Computed values

[DD-PBE0 on HSE06 geometries] monoclinic HfO2 (P21/c), Sr on Hf's site next to interstitial Cu, charge +2, spin 1/2, about C1 symmetry: total spin population on the Cu atoms = 0.00 electrons, total spin population on the Hf atoms = -0.03 electrons, total spin population on the O atoms = 1.01 electrons, total spin population on the Sr atoms = 0.02 electrons